{"compound": "a-SiO₂ with 1.4 free OH/nm²", "system": "one impact of a neutral 25 eV Ar atom, incident along the normal, aimed at a point 0.1 Å from the middle of the widest gap between the top atoms, on a line that passes 0.78 Å from O 3.4 Å below the top and 1.48 Å from Si 3.7 Å below the top, slab at 0 K, depths below the host's highest atom, negative above it", "method": "r2SCAN molecular dynamics", "remark": "the total energy wasn't well conserved; one trajectory, not a mean; a learned potential made the glass", "potential energy gain after 34.4 fs [eV]": 8.53, "potential energy gain after 47.3 fs [eV]": 14.58, "potential energy gain after 137.3 fs [eV]": 13.40, "potential energy gain after 183.8 fs [eV]": 9.62, "potential energy gain after 213.8 fs [eV]": 8.61, "potential energy gain after 258.8 fs [eV]": 8.80}
{"compound": "clean W(100)", "system": "one impact of a neutral 8 eV He atom, 0° off-normal, 0 K slab, initial line of flight 1.08 Å from W in the top layer and 1.44 Å from W at z = 1.5 Å, depth z positive into the slab from the outermost host atom", "method": "r2SCAN molecular dynamics", "remark": "one trajectory, not a mean", "potential energy gain after 0.7 fs [eV]": 0.03, "potential energy gain after 4 fs [eV]": 0.10, "potential energy gain after 7.3 fs [eV]": 0.29, "potential energy gain after 10.7 fs [eV]": 1.12, "potential energy gain after 14.7 fs [eV]": 4.54, "potential energy gain after 19.2 fs [eV]": 2.85}
{"compound": "(0001) surface of graphite", "system": "one impact of a neutral 48 eV Ar atom, θ = 0° from the surface normal, impact parameters b1 = 0.08 Å and b2 = 1.36 Å (both top-layer C), T_slab = 0 K, depth = 0 at the topmost host atom, negative above", "method": "r2SCAN molecular dynamics", "remark": "one trajectory, not a mean", "potential energy gain after 0.9 fs [eV]": -0.03, "potential energy gain after 5.1 fs [eV]": 0.20, "potential energy gain after 9.4 fs [eV]": 2.30, "potential energy gain after 14 fs [eV]": 11.11, "potential energy gain after 18.3 fs [eV]": 21.97, "potential energy gain after 20.5 fs [eV]": 21.92}
{"compound": "monolayer of MoS2", "system": "one impact of a neutral 75 eV Ar atom, incident along the normal, aimed at a point 0.1 Å from the middle of the widest gap between the top atoms, on a line that passes 1.73 Å from S at the top and 1.87 Å from S at the top, slab at 0 K, depths below the host's highest atom, negative above it", "method": "r2SCAN molecular dynamics", "remark": "one trajectory, not a mean", "potential energy gain after 0.7 fs [eV]": -0.02, "potential energy gain after 4.1 fs [eV]": 0.15, "potential energy gain after 7.5 fs [eV]": 1.21, "potential energy gain after 11 fs [eV]": 5.08, "potential energy gain after 14.6 fs [eV]": 13.07, "potential energy gain after 18.5 fs [eV]": 19.31}